According to GGA-PBE, ReAl in P4/nmm has a calculated VBM–CBM gap of 0.00 eV.
At the HSE level, KTeF5 in #129 shows a calculated direct band gap of 6.66 eV and a calculated fundamental gap including spin–orbit effects of 6.55 eV.
According to an optimally tuned hybrid (PBE-based, with a spin-orbit correction), calcite-type GaBO3 in #167 has a calculated energy difference ΔEg between the smallest direct and fundamental band gaps using the optimally tuned (OT) hybrid of 0.00 eV.
At the r²SCAN level, the Mo6SbS8(01-12) surface in #148 shows a surface energy σ of 0.50 J/m².
According to GGA-PBE, PbRhBa in #62 has a calculated density of 9.05 g/cm³, an E_hull (compound itself excluded from the hull) of 54 meV per atom, a cohesive energy of 3.86 eV per atom and a total density of states (TDOS) at EF of 0.80 per eV per atom.
According to r²SCAN, Hf2Nb3C4 in C2/m has a net magnetic moment μ of 0.00 μB per atom.
At the r²SCAN level, BaRaLi2H6 in #194 shows an acceptor ionisation energy in the hydrogen-like model of 48.65 meV, an effective acceptor Bohr radius aA of 10.1 Å and an effective static dielectric constant seen by a point charge of 14.4.
According to r²SCAN, ZrYSi2 in #11 has a volume of 19.5 Å^3/atom.
According to r²SCAN, ordered CuIn0.4Al0.6O2 in #2 (gap: HSE06, wavelength: 589, thickness: 500) has a calculated Kane energy at the minimum direct band gap of 0.00 eV.
At the r2SCAN+rVV10 level, BiScEu in #139 shows a heat of formation of -0.86 eV per atom.
According to VASP (PBEsol with hybrid band edges), beryllium-doped GaAs with a dopant concentration of 10^20.35 cm⁻³, grown at 900 °C and anion share 0.5 has a log10 of the hole concentration in cm⁻³ of 20.15 and a dopant supersaturation of 0.0385 eV.
According to our DFT code (r2SCAN), SnO, doped with 10^17 cm⁻³ Na, grown at 400 °C with anion share 1 has a log10 of the hole concentration in cm⁻³ of 19.35, a log₁₀ of the solubility C_sol in cm⁻³ of 19.53 and a dopant supersaturation of -0.387 eV.
At the r²SCAN level, UAu2Pb in P63/mmc shows a largest atomic magnetic moment of 2.61 μ_B, a magnetization of 0.00 T, a modulus of the electron spin polarization P(EF) of 0.0 % and an energy of the lowest non-ferromagnetic order relative to the ferromagnetic state of -33 meV per magnetic atom.
At the r²SCAN level, Si: silicon with 1 B and 1 H added, and 3 Si removed, structure f21fdb shows an energy relative to the initial configuration of -0.58 eV.
According to VASP (PBEsol, Makov-Payne), threefold oxygen vacancy next to both dopants in (Ta, Al) co-doped HfO2 at Δμ(O) = −1 eV has a thermal ionisation energy of the first trapped electron of 1.09 eV, a vertical excitation energy of the first trapped electron to the conduction band edge of 2.24 eV, an effective correlation energy U of 0.0434 eV and an E_binding of 0.806 eV.
At the r2SCAN hyperfine tensors level, 3C-SiC:OV⁰ [side: Ge, strain (%): (−1, −1, 0), ¹³C abundance: 6.4%, ²⁹Si abundance: 0.5%] shows a nuclear spin memories per defect of 0.907.
At the r2SCAN+U level, TaFeMn2O6 in #146 shows a volume of 11.2 Å^3/atom.
According to VASP (PBEsol), the Σ = 5 (210) boundary in tantalum with two B segregants has a grain-boundary energy γGB of -1.36 J/m², a strengthening/embrittling energy (positive if embrittling) of -1.11 eV per solute and an expansion normal to the grain boundary of 0.686 Å.
According to r²SCAN, beta-Cd3TeO6 has a volume of 13.5 Å^3/atom.
At the r²SCAN level, Na7B3N3Cl7 in #25 shows a heat of formation of -1.85 eV per atom.
At the r²SCAN level, ThBiO in #129 (spin-paired calculation) shows a volume of 22.6 Å^3/atom.
According to r²SCAN, Pd2IrSc3Sm3 in #189 has a heat of formation of -0.68 eV per atom.
At the r2SCAN+rVV10 level, Cs2NaYCl6 in Fm-3m shows a calculated density of 3.25 g/cm³, an E_hull (compound itself excluded from the hull) of -30 meV per atom and a cohesive energy of 4.03 eV per atom.
At the DFT code (r2SCAN) level, Ge–45% Si alloy with gallium doping of 10^20.55 cm⁻³, grown at 600 °C under a hydrogen partial pressure of 10^−1 bar and post-annealed at 300 °C (remark: an upper limit) shows a decimal logarithm of the compensation charge density in cm⁻³ of 12.
According to VASP (PBEsol with hybrid band edges), phosphorus-doped CdTe with a dopant concentration of 10^18 cm⁻³, grown at 600 °C and anion share 0.2 has a log10 of the hole concentration in cm⁻³ of 17.27, a decimal logarithm of the compensation charge density in cm⁻³ of 17.86, a log₁₀ of the solubility C_sol in cm⁻³ of 17.62 and a dopant supersaturation of 0.105 eV.
At the r²SCAN level, H|Si2Ge1|H with 20×10¹² electrons per cm² shows a ΔEg (Stark) of -98 meV and a capacitance equivalent thickness of 1.67 nm.
According to r²SCAN, GaLaCs2O4 in #82 has a heat of formation of -2.34 eV per atom.
At the r²SCAN level, HgMgGeS4 in #82 shows a heat of formation of -0.69 eV per atom.
At the r²SCAN level, ZnNiSb2 in #164 shows a calculated density of 7.76 g/cm³, a cohesive energy of 2.93 eV per atom and a total density of states (TDOS) at EF of 0.384 per eV per atom.
At the GGA-PBE level, the InMgY(20-21) surface in #189 shows a surface energy σ of 1.04 J/m².
At the r²SCAN level, VNaN2 in #122 shows a calculated direct band gap of 1.85 eV.
According to PBE-D3(BJ), STF-framework SiO2 at a temperature of 320 K and a pressure of 6 bar has an E_rel (referenced to the quartz form) of 10.8 kJ/mol per T.